Simulation summary

- La at Hf's lattice site in an m-HfO2(010) stack between TiN(001) electrodes, excess O 3.7 nm⁻², in m-HfO2, 5.9 Å from the outermost atomic plane of the electrode at interface 1, coordinated by 7 O, 9.4×10¹³ cm⁻²: HSE06 (remark: one site in one model) stable charge state for EF at the electrode Fermi level -1 e, change in the electrode's Bader electron count caused by the defect -0.41, shortest bond length of the La atom, to O 2.210 Å, Bader charge of the La atom 2.17 e